| formula | functional | remark | result |
|---|---|---|---|
| trigonal Cs2PtC2(10-10) grown on cubic BaF2(111) | r²SCAN+rVV10 | - | W_sep 0.186 J m⁻²; shortest interfacial contact distance 2.96 angstrom; interfacial dipole energy -0.424 eV |
| Fdd2 TiP2S6(100) on Fd-3m Si(100) | r²SCAN+rVV10 | - | W_sep 0.730 J m⁻²; shortest interfacial contact distance 2.17 angstrom; interfacial dipole energy 0.409 eV |
| pyrochlore Bi2Ir2O7(100) grown on cubic MgAu(100) | r²SCAN+rVV10 | - | W_sep 3.61 J m⁻²; shortest interfacial contact distance 1.93 angstrom; work function of the film minus that of the substrate 1.58 eV |
| rhombohedral BaTiO3(11-20) grown on rhombohedral CaCN2(11-20) | r²SCAN+rVV10 | - | W_sep 1.20 J m⁻²; shortest interfacial contact distance 2.16 angstrom; interfacial dipole energy 0.577 eV |
| cubic NaCl(110) grown on orthorhombic Sr3As4(010), coincidence cell 2 | r²SCAN+rVV10 | - | W_sep 0.558 J m⁻²; shortest interfacial contact distance 2.83 angstrom; interfacial dipole energy -0.128 eV |
| hexagonal Nd(0001) grown on cubic LaSe(100) | r²SCAN+rVV10 | - | W_sep 1.50 J m⁻²; shortest interfacial contact distance 2.98 angstrom; work function of the film minus that of the substrate 1.15 eV |
| trigonal PtSe2(0001) grown on cubic CoAl(110) | r²SCAN+rVV10 | - | W_sep 1.35 J m⁻²; shortest interfacial contact distance 2.27 angstrom; work function of the film minus that of the substrate -0.0422 eV |
| anti-bixbyite Mg3P2(110) grown on cubic BaSnO3(110) | r²SCAN+rVV10 | - | W_sep 1.97 J m⁻²; shortest interfacial contact distance 1.95 angstrom; interfacial dipole energy 0.590 eV |
| tetragonal SrTiN2(001) grown on brownmillerite Ba2In2O5(100) | r²SCAN+rVV10 | - | W_sep 1.44 J m⁻²; shortest interfacial contact distance 2.14 angstrom; interfacial dipole energy -1.42 eV |
| Fm-3m Cu(110) on I-42d AgAlSe2(101) | r²SCAN+rVV10 | this method failed a lab check: work of separation | W_sep 1.59 J m⁻² |
| tetragonal Zr2Ni(101) grown on WC-type MoP(10-10), coincidence cell 3 | r²SCAN+rVV10 | - | W_sep 3.95 J m⁻²; shortest interfacial contact distance 2.19 angstrom; work function of the film minus that of the substrate -1.82 eV |
| film of Re(0001) on MgWO4(010) (wolframite type) | r²SCAN+rVV10 | this method failed a lab check: a work of adhesion's change between two substrates | W_sep 1.07 J m⁻²; W_adh (upper limit 2 × metal surface energy) 1.07 J m⁻²; Young's contact angle 132 degrees |
| CsCl-type TbZn(110) grown on fcc Cu(110), coincidence cell 2 | r²SCAN+rVV10 | - | W_sep 3.19 J m⁻²; shortest interfacial contact distance 2.49 angstrom; work function of the film minus that of the substrate -0.853 eV |
| P63/mmc Lu(10-10) on Pca21 ZrO2(100) | r²SCAN+rVV10 | this method failed a lab check: work of separation | W_sep 2.27 J m⁻² |
| rutile IrO2(100) grown on orthorhombic BaTiO3(010), coincidence cell 3 | r²SCAN+rVV10 | this method failed a lab check: work of separation | W_sep 1.94 J m⁻² |
| cubic KCl(100) grown on tetragonal K2PdCl4(001) | r²SCAN+rVV10 | - | W_sep 0.211 J m⁻²; shortest interfacial contact distance 3.02 angstrom; interfacial dipole energy 1.23 eV |